DFT results

DFT-PBEsol predicts that TiV2C2 in Immm has an electronic density of states near the Fermi level (within about 0.2 eV) of 0.394 states/eV per atom, a shear modulus (VRH average) of 149.4 GPa, an E_VRH of 364.7 GPa, a ν_VRH of 0.221, a polycrystalline P-wave velocity of 8.841 km s⁻¹ and a polycrystalline shear wave velocity of 5.294 km s⁻¹.